rhombohedral In2NaKBr6 [R3, #146] was studied in r2SCAN+rVV10, where its electron eff. mass (ab plane) equals 0.72 m₀ and its electron effective mass me* along the c direction equals 0.86 m₀.

Within r2SCAN+rVV10, orthorhombic PrHSe2O6 [Pca21, #29] is found to have an effective electron mass in the a direction of 3.5 m₀, an electron effective mass along [010] of 4.2 m₀ and an electron effective mass me* along the c direction of 4.4 m₀.

pyrargyrite (silver thioantimonite) was studied in r2SCAN+rVV10, where its electron eff. mass (ab plane) equals 0.47 m₀ and its electron effective mass me* along the c direction equals 0.41 m₀.

rhombohedral CuCmO2 [R-3m, #166] was studied in DFT (r2SCAN), where its electron eff. mass (ab plane) equals 0.81 m₀ and its electron effective mass me* along the c direction equals 0.68 m₀.